First-principles data

At the GGA-PBE level, Fe₂Ca₃O₆ (space group I4/mmm) shows a theoretical density of 3.95 g cm⁻³, a ΔE vs. competing phases of 26 meV atom⁻¹ and an energy of cohesion of 5.33 eV/atom.
At the r²SCAN level, YZrO2N (space group P-3m1) shows a total magnetic moment per atom of 0.00 μ_B/atom.
At the r²SCANh level, KNaHf2O5 (space group Cmcm) shows a theoretical direct gap E_g^dir of 6.03 eV, a theoretical band gap in the presence of spin-orbit coupling of 5.90 eV, a theoretical density of 6.78 g cm⁻³ and a ΔE vs. competing phases of 27 meV atom⁻¹.
According to r²SCAN, CaICl (calcium chloride iodide) (space group P3̄m1) has a theoretical band gap of 3.99 eV.
According to r²SCAN, LuSiO₂N (space group P2₁) has a theoretical direct gap E_g^dir of 5.06 eV.
At the HSE06 level, beta-lithium nitride shows a theoretical direct gap E_g^dir of 3.34 eV, a theoretical density of 1.74 g cm⁻³ and a ΔE vs. competing phases of -261 meV atom⁻¹. Experimentally, Li3N (P6/mmm) has a density of 1.27 g/cm³.
At the HSE06 level, AlScLa₂O₆ (space group C2/m) shows a total magnetic moment per atom of 0.00 μ_B/atom.
At the DD-r²SCANH level, AlMgSiN₃ (space group P2₁) shows a theoretical band gap of 6.60 eV.
According to HSE06, Cu₂SrSiSe₄ (space group Ama2) has a total magnetic moment per atom of 0.00 μ_B/atom.
At the r²SCAN level, LaYCu6S8 (space group Cm) shows a theoretical density of 4.77 g cm⁻³, a ΔE vs. competing phases of 302 meV atom⁻¹ and an energy of cohesion of 4.11 eV/atom.
At the r²SCAN level, Ni₂Co₂MgB₄ (space group P4₂mc) shows an atomic volume of 9.1 Å^3/atom.
According to r²SCAN+rVV10, KPaB₂O₆ (space group R3̄) has a bulk modulus of 50 GPa.
According to GGA-PBE, NaSiBO4 (space group I-4) has a total magnetic moment per atom of 0.00 μ_B/atom.
According to GGA-PBE, VSr₃KAs₄ (space group R3m) has an atomic volume of 30.1 Å^3/atom.
According to r²SCAN+rVV10, NaSbSe₂ (space group R3̄m) has an atomic volume of 25.4 Å^3/atom.
According to r²SCAN, Fe₂Se₃ (iron(III) selenide) (space group Cc) has a max. atomic moment of 3.43 Bohr magnetons, a saturation magnetization of 0.00 T and an energy change from FM to the most stable non-FM ordering of -489.9 meV per magnetic atom.
At the r²SCAN level, Tl₂OsFeSc₄ (space group P4/mmm) shows a max. atomic moment of 2.37 Bohr magnetons, a saturation magnetization of 0.08 T, an abs(P(E_F)) of 14 % and an energy change from FM to the most stable non-FM ordering of 13 meV per magnetic atom.
At the the RPA on formation and cohesion (on PBEsol's orbitals) level, cubic Ca2Sn (space group Fm-3m) (remark: from white Sn) shows an ACFDT-RPA formation energy of -0.69 eV/atom.
At the r²SCAN level, Th₆GdCe₂ (space group I4mm) shows a theoretical density of 10.61 g cm⁻³, a ΔE vs. competing phases of 33 meV atom⁻¹, an energy of cohesion of 5.26 eV/atom and a Fermi-level density of states of 1.39 per eV per atom.
At the r²SCAN level, Ra3MoO6 (space group P-1) shows a theoretical density of 8.18 g cm⁻³, a ΔE vs. competing phases of -1 meV atom⁻¹ and an energy of cohesion of 5.38 eV/atom.
According to GGA-PBE, AlPt₂Lu (space group Fm3̄m) has a total magnetic moment per atom of 0.00 μ_B/atom.
According to r²SCAN+U, tetragonal spinel copper manganite has a max. atomic moment of 3.33 Bohr magnetons, a saturation magnetization of 1.10 T, an abs(P(E_F)) of 100 % and an energy change from FM to the most stable non-FM ordering of 63.5 meV per magnetic atom.
At the r²SCAN+rVV10 level, WAgCs₂Br₆ (space group Fm3̄m) shows a theoretical band gap of 1.17 eV.
According to r²SCAN, HfThBa₂O₆ (space group C2/m) has an atomic volume of 16.4 Å^3/atom.